Calculated properties

| Compound | Space group | System | Theory | Average DOS within approximately ±0.2 eV of the Fermi level [states/eV per atom] | DOS spin polarization near E<sub>F</sub> [%] | Maximum atom-resolved spin moment [μB] |
|---|---|---|---|---|---|---|
| PtNi<sub>6</sub>Au | P4/mmm | - | r²SCAN | 1.289 | -76.08 | 0.799 |
| Ca<sub>2</sub>IrGaO<sub>6</sub> | C2/m | -0.75% equibiaxial strain in (010) | GAM | 0.406 | -89.33 | 1.044 |